* FeHfMgSc (space group P4mm, tetragonal): r²SCAN permittivity at 633 nm (ε1) 0.41, permittivity at 633 nm (ε2) 20
* V6NiGa (space group Pm-3): r²SCAN permittivity at 633 nm (ε1) -12, permittivity at 633 nm (ε2) 32
* AlRh2La2 (space group C2/c, monoclinic): r²SCAN permittivity at 633 nm (ε1) 0.21, permittivity at 633 nm (ε2) 19
* Y2Cu3Ga (space group Fmmm): r²SCAN permittivity at 633 nm (ε1) -12, permittivity at 633 nm (ε2) 9.1
* BiAg4Sr2Sb3 (space group P-4m2, tetragonal): r2SCAN+rVV10 permittivity at 633 nm (ε1) 12, permittivity at 633 nm (ε2) 10
* Ag7Pd (space group Fm-3m, cubic): r²SCAN permittivity at 633 nm (ε1) -13, permittivity at 633 nm (ε2) 7.2
* ZnNi6Cr (space group P4/mmm, tetragonal): r²SCAN permittivity at 633 nm (ε1) -20, permittivity at 633 nm (ε2) 34
* Y6SbTe5 (space group C2/m, monoclinic): r2SCAN+rVV10 permittivity at 633 nm (ε1) 0.24, permittivity at 633 nm (ε2) 2.6
* Zn3Pd2Mg2 (space group C2/m, monoclinic): r²SCAN permittivity at 633 nm (ε1) -17, permittivity at 633 nm (ε2) 8.9
* Ca5Ge3 (space group I4/mcm, tetragonal): r²SCAN permittivity at 633 nm (ε1) 15, permittivity at 633 nm (ε2) 9.7
* PtPdLaGe2 (space group P4/nmm, tetragonal): r²SCAN permittivity at 633 nm (ε1) -3.4, permittivity at 633 nm (ε2) 12
* Ta2YB6 (space group P6/mmm, hexagonal): r²SCAN permittivity at 633 nm (ε1) -0.38, permittivity at 633 nm (ε2) 15